Calculated properties

Zr2Ru3In (space group P4/mmm)
functional: HISS+SOC
density of states within about 0.2 eV of the Fermi level: 0.322 states/eV per atom

LaScAs (space group P4/nmm)
functional: vdW-DF3-opt2
density of states within about 0.2 eV of the Fermi level: 1.264 states/eV per atom